DFT results

Within HSE06, Ru$_{2}$ZrPb [Fm$\bar{3}$m] is found to have a computed band-gap energy of 0.2 eV.
Within r2SCAN, beta-AgI [P6$_{3}$mc] is found to have a computed band-gap energy of 1.9 eV. Measurements on it find a band gap of 2.8 eV (wurtzite, 300 K).